Computed values

At the LAK with a full core hole on r2SCAN geometries level, an O atom (neighbours In at 2.19 Å (which has 5 O), In at 2.21 Å (5 O), In at 2.23 Å (6 O), In at 2.34 Å (5 O)) in amorphous In-Zn oxide (In:Zn = 5:1) (defect-free, quenched sample 4, 1 eV broadening, energy scale calibrated to ZnO's measured peak) (remark: such values missed their lab check; a learned potential made the glass) shows a X-ray absorption onset E_onset at the O K edge (0.25 Mb criterion) of 531.21 eV, an O K-edge XAS centroid (528–548 eV) of 538.12 eV, a 1st peak energy in O K-XANES (of 2 peaks) of 532.9 eV and a position of the 2nd of 2 oxygen K-edge absorption peaks of 536.7 eV.
At the r²SCAN level, B_Si at the Si core of the basal-plane 90° Shockley partial dislocation in SiC (space group P6_3mc, #186) (4H polytype, Burgers vector 1/3⟨1-100⟩, line along ⟨11-20⟩, glide plane (0001), core structure: glide set, with the single-period reconstruction, one defect per 12.3 Å of line) (remark: not checked against measurements) shows a (+1/0) transition level above the bulk valence band maximum for the defect at the dislocation core of 1.10 eV, a (0/-1) transition level above the bulk valence band maximum for the defect at the dislocation core of 1.56 eV and a charge transition level ε(0/-1) in the bulk, relative to the VBM of 0.12 eV.
According to r2SCAN+rVV10, one H2S molecule on free-standing monolayer h-BN with a ten-atom hole (two fused rings) whose 8 rim atoms each carry one H (the relaxed defect's two sides differ, and one is called the upper) (remark: r2SCAN+rVV10 missed its lab check on the few such cases measured) has a ΔE (free gas → permeation TS) of 0.281 eV, an adsorption energy in the physisorption well on the upper side, negative if bound of -0.250 eV and a sieving barrier relative to the upper-side physisorption well of 0.53 eV.
According to r2SCAN+rVV10//rev-vdW-DF2, SiHF on Ir(100) (remark: the same calculation in rev-vdW-DF2 missed its lab check) has a formation energy relative to HF(g), SiH4(g) and H2(g) of -3.47 eV.
According to rev-vdW-DF2, an ordered monolayer of the phosphonic acid C6H6F9O3P (R-PO(OH)2 → RPO3H* + ½ H2, R = 1H,1H,2H,2H-perfluorohexyl) on clean Rh(111) (3.22 molecules per nm², 2 per cell) (remark: not checked against measurements) has a reaction energy per molecule relative to the uncoated surface and gas-phase molecules (negative = favorable) of -1.79 eV, a reaction energy per unit area relative to the uncoated surface and gas-phase molecules (negative = favorable) of -5.7 eV/nm² and a Φ_bare of 5.46 eV.
At the DD-PBE0 on HSE06 geometries level, Lu on Hf's site next to a vacancy of O in monoclinic HfO2 (space group P21/c) (charge 0, spin 1/2, on the O site with 3 Hf at a mean 2.08 Å, about C1 symmetry, nucleus: O with 3 Hf at 2.05 to 2.11 Å, 2.11 Å from the atom with the most spin) (remark: the sign means little, as η is near 1) shows a ¹⁷O NQCC of 1.32 MHz.
According to r2SCAN ΔSCF on r2SCAN+rVV10 geometries, a Co atom (bonded to 5 C, and to Mo of the surface) of intact adsorbed dicobalt hexacarbonyl tert-butylacetylene on clean Mo(110) (coverage 0.65 per nm²) (remark: not checked against measurements; partly dissociated, with a bond stretched by over 18%; less sure for a transition metal in a compound) has a core-level Co 2p3/2 binding-energy shift (relative to Co bonded to 5 C and Co in gaseous CCTBA, after adding the adsorbate-free surface's work function) of -2.99 eV, an initial-state part of the Co 2p3/2 shift (relative to Co bonded to 5 C and Co in gaseous CCTBA, after adding the adsorbate-free surface's work function) of -0.62 eV and a final-state (screening) part of the Co 2p3/2 shift (relative to Co bonded to 5 C and Co in gaseous CCTBA, after adding the adsorbate-free surface's work function) of -2.37 eV.
According to PBEsol ΔSCF on HSE06 geometries, an O atom (bonded to 1 Si at 1.62 Å and 1 Hf at 1.97 Å with an angle of 132°; 2.4 Å from the defect's centre; 1.5 Å into the amorphous SiO2 from the interface) at interstitial H (charge -1; 2.3 Å into the amorphous SiO2 from the interface) in a stack of amorphous HfO2 on amorphous SiO2 (remark: atoms' shifts narrowly missed their lab check; one small model of the interface; includes this model's interface dipole) has an oxygen 1s chemical shift excluding final-state screening, referred to the average photoemission line inside the amorphous HfO2 film without the defect of -0.87 eV and a screening contribution to the O 1s binding-energy shift with respect to the average inside the a-HfO2 without the defect of 0.73 eV.
According to LC-ωPBE-D3(BJ)/SMD//B3LYP-D4, the breaking of the Hf-O bond in a cluster model of HfO2, Hf(OH)3-OHf(OH)3, on reaction with H3PO4 in the aqueous phase (6 further explicit waters, etchant at 1 mol/L, a path on which the metal first binds the new group) (remark: this method missed its lab check; no saddle was found, so a constrained structure stands in for it; includes the metal's uptake of water; the metal may hold too few waters; forms with a further bridge, which can be much lower, were left out) has a G_rel(TS2) at 25 °C (Hf–O bond rupture, isolated reactants = 0) of -118.0 kJ/mol.
According to r2SCAN+rVV10//rev-vdW-DF2, SiH2CH3 adsorbed on Si-terminated Mo3Si(110) precovered with 5.9 I per nm² (1.35 nm² cell) (remark: the same calculation in rev-vdW-DF2 missed its lab check on clean surfaces) has a formation energy relative to CH4(g), SiH4(g) and H2(g) of 0.26 eV and a weakening of adsorption relative to the clean surface (positive if weaker) of 1.46 eV.
According to binary-encounter-Bethe (BEB) theory on G0W0 levels//ωB97X-D3(BJ), gaseous SnHF2 (name: difluorohydridotin) (remark: not checked against measurements) has a total ionization cross section at an incident electron energy of 100 eV of 6.24 Å², a total ionization cross section at an incident electron energy of 200 eV of 5.33 Å², a total ionization cross section at an incident electron energy of 500 eV of 3.34 Å² and a total ionization cross section at an incident electron energy of 1000 eV of 2.08 Å².
According to r2SCAN ΔSCF on r2SCAN+rVV10 geometries, a Ta atom (bonded to H and 5 Cl) of intact adsorbed TaCl5 on H-terminated Si0.5Ge0.5(100)-(2×1) (one H per dimer atom) (coverage 0.82 per nm²) (remark: not checked against measurements; one random arrangement of the alloy; less sure, as electrons probably drifted into a level that the hole pulls down; less sure for a transition metal in a compound) has a ΔEB(Ta 4f7/2) relative to Ta bound to 5 Cl in TaCl5(g) of -2.35 eV and a final-state term of ΔBE(Ta 4f7/2) vs. gas-phase TaCl5 (reference Ta bonded to 5 Cl) of -1.72 eV.